Simulation summary

## TaNbMoSi₆ (P2), -1% uniaxial strain along [001]
DFT (PBEsol) results
atomic volume: 13.9 Å³/atom

## InGaTe₂ (R3m)
PET-MAD-S 1.6+D3(BJ) (machine-learned potential) results
atomic volume: 32.7 Å³/atom

## Fe₅Co₃B₄ (Cm)
MACE-MPA-0 (machine-learned potential) results
atomic volume: 8.9 Å³/atom

## CSn₂SiO₈ (P3m1)
DFT (PBEsol) results
atomic volume: 20.0 Å³/atom

## CdHgS₂ (P-4m2)
DFT (PBE) results
atomic volume: 26.5 Å³/atom

## MoWS₆ (P4mm)
DFT (PBEsol) results
atomic volume: 28.9 Å³/atom

## AuIn (P4/mmm)
DFT (r2SCAN) results
atomic volume: 20.6 Å³/atom

## Tl₅Cl₄I (P4/mmm)
PET-OMAD-S (machine-learned potential) results
atomic volume: 32.1 Å³/atom

## Li2TaNbO6 (C2/c)
DFT (PBEsol) results
atomic volume: 11.9 Å³/atom

## Al₆Se₇ (P2₁/m)
PET-OMat-S (machine-learned potential) results
atomic volume: 21.7 Å³/atom

## CdI2-type hafnium(IV) sulfide
PBE+D3(BJ) results
atomic volume: 21.6 Å³/atom

## KBi2TaO6 (P4mm)
DFT (PBE) results
atomic volume: 15.3 Å³/atom

## HfTiN₂ (P-6m2)
DFT (PBE) results
atomic volume: 10.7 Å³/atom

## L12 LiAl₃, -0.75% uniaxial strain along [111]
CHGNet 0.3.0 (machine-learned potential) results
atomic volume: 16.3 Å³/atom

## B₂NP (P-6m2)
vdW-DF2 results
atomic volume: 13.4 Å³/atom

## ZrSiC₂ (P6₃mc)
WC results
atomic volume: 13.1 Å³/atom